Simulation summary

[r2SCAN+rVV10] bare C54-TiSi2(001), reaction Mo(cht)(CO)3 → C10H7MoO3* + H* (by C-H scission; Mo(cht)(CO)3 = tricarbonyl(cycloheptatriene)molybdenum), 1.57 nm² cell (remark: other bonds change too; the slab has a lower form): q_Bader of the reacting Ti atom at the transition state = 1.36 e, q_Bader of the reacting C atom at the transition state = -0.41 e, q_Bader of the reacting H atom at the transition state = -0.20 e